Calculated properties

Task: estimate the r2SCAN result for an O atom (neighbours Ga at 1.84 Å (which has 4 O), Ga at 1.86 Å (5 O), In at 2.16 Å (5 O); 2.59 Å from the defect) at interstitial H (charge -1; as H on metal; nearest metals Zn at 1.7 Å, In at 1.9 Å, Zn at 2.7 Å, In at 2.9 Å and Ga at 3.3 Å) in InGaZnO₄ (amorphous) (remark: such values missed their lab check; a learned potential made the glass; usually not the lowest form at this charge; includes a lasting rearrangement of the glass).
Answer: quadrupole coupling C_Q of ¹⁷O 4.53 MHz and field-gradient asymmetry η 0.30